Calculated properties

r2SCAN on HSE06 geometries predicts that a nearest-neighbor V_{O}–C_{O} pair in monoclinic hafnia in P2₁/c (charge +1, spin 1/2, on the O site with 4 Hf at a mean 2.20 Å and the O site with 3 Hf at a mean 2.08 Å, about C1 symmetry, nucleus: Hf with 5 O at 2.04 to 2.17 Å and 1 C at 2.16 Å, 2.16 Å from the atom with the most spin) (remark: this charge is never the stable one; the isotropic part lacks core polarization) has a ¹⁷⁷Hf isotropic hyperfine parameter a_iso of 13.9 MHz and a ¹⁷⁷Hf anisotropic hyperfine parameter b (A∥ = a + 2b) of 4.08 MHz.